Q: What does r2SCAN give for an In atom (with a share of the trapped electrons; neighbours O at 2.10, 2.12 and 2.19 Å; nearest metal Zn at 2.53 Å; 1.8 Å from the defect) at an O vacancy (charge 0; the missing O was bonded to 2 In and 1 Zn; nearest metals In at 1.8 Å, Zn at 2.1 Å, In at 2.5 Å, Ga at 3.1 Å and Ga at 3.6 Å) in InGaZnO$_{4}$ in a low-density amorphous state at 5.24 g/cm³ (remark: a learned potential made the glass)?
A: The sphere-projected s population difference for the same atom (defective minus defect-free) is 0.16.